First-principles data

[DFT (PBEsol)] orthorhombic MnCoSi: average transport spin polarization P (phonon scattering only) = 72 %, highest spin polarisation of the phonon-limited conductivity along any direction = 84 %, magnitude of the mean phonon-limited current spin polarization = 72 %, smallest principal value of the phonon-limited resistivity tensor at 300 K = 45.84 μΩ-cm
[DFT (PBEsol)] trigonal Fe5Sn (space group No. 164): average transport spin polarization P (phonon scattering only) = 73 %, highest spin polarisation of the phonon-limited conductivity along any direction = 73 %, magnitude of the mean phonon-limited current spin polarization = 73 %, smallest principal value of the phonon-limited resistivity tensor at 300 K = 11.34 μΩ-cm
[DFT (PBEsol)] rhombohedral Sc3Fe7B2 (space group No. 166): average transport spin polarization P (phonon scattering only) = 55 %, highest spin polarisation of the phonon-limited conductivity along any direction = 77 %, magnitude of the mean phonon-limited current spin polarization = 55 %, smallest principal value of the phonon-limited resistivity tensor at 300 K = 36.52 μΩ-cm
[DFT (PBEsol)] L12 FeNi3 (space group No. 221): average transport spin polarization P (phonon scattering only) = 92 %, highest spin polarisation of the phonon-limited conductivity along any direction = 92 %, magnitude of the mean phonon-limited current spin polarization = 92 %, smallest principal value of the phonon-limited resistivity tensor at 300 K = 2.05 μΩ-cm
[DFT (PBEsol)] cubic Co2FeSi (space group No. 225): average transport spin polarization P (phonon scattering only) = 95 %, highest spin polarisation of the phonon-limited conductivity along any direction = 95 %, magnitude of the mean phonon-limited current spin polarization = 95 %, smallest principal value of the phonon-limited resistivity tensor at 300 K = 7.02 μΩ-cm
[DFT (PBEsol)] C38-type MnAlGe: average transport spin polarization P (phonon scattering only) = 90 %, highest spin polarisation of the phonon-limited conductivity along any direction = 94 %, magnitude of the mean phonon-limited current spin polarization = 90 %, smallest principal value of the phonon-limited resistivity tensor at 300 K = 39.12 μΩ-cm
[DFT (PBEsol)] rhombohedral Y2Fe17: average transport spin polarization P (phonon scattering only) = 72 %, highest spin polarisation of the phonon-limited conductivity along any direction = 76 %, magnitude of the mean phonon-limited current spin polarization = 72 %, smallest principal value of the phonon-limited resistivity tensor at 300 K = 147.83 μΩ-cm
[DFT (PBEsol)] tetragonal Ni5Pt3 (space group No. 123): average transport spin polarization P (phonon scattering only) = 73 %, highest spin polarisation of the phonon-limited conductivity along any direction = 74 %, magnitude of the mean phonon-limited current spin polarization = 73 %, smallest principal value of the phonon-limited resistivity tensor at 300 K = 3.90 μΩ-cm
[DFT (PBEsol)] orthorhombic GdNi (space group No. 63): average transport spin polarization P (phonon scattering only) = -13 %, highest spin polarisation of the phonon-limited conductivity along any direction = 18 %, magnitude of the mean phonon-limited current spin polarization = 13 %, smallest principal value of the phonon-limited resistivity tensor at 300 K = 16.43 μΩ-cm
[DFT (PBEsol)] B2 FeRh (space group Pm-3m): average transport spin polarization P (phonon scattering only) = 93 %, highest spin polarisation of the phonon-limited conductivity along any direction = 93 %, magnitude of the mean phonon-limited current spin polarization = 93 %, smallest principal value of the phonon-limited resistivity tensor at 300 K = 3.41 μΩ-cm
[DFT (PBEsol)] tetragonal MnNi6Zn (space group No. 123): average transport spin polarization P (phonon scattering only) = 55 %, highest spin polarisation of the phonon-limited conductivity along any direction = 57 %, magnitude of the mean phonon-limited current spin polarization = 55 %, smallest principal value of the phonon-limited resistivity tensor at 300 K = 6.50 μΩ-cm
[DFT (PBEsol)] inverse Heusler Fe2CoGa: average transport spin polarization P (phonon scattering only) = 71 %, highest spin polarisation of the phonon-limited conductivity along any direction = 71 %, magnitude of the mean phonon-limited current spin polarization = 71 %, smallest principal value of the phonon-limited resistivity tensor at 300 K = 9.58 μΩ-cm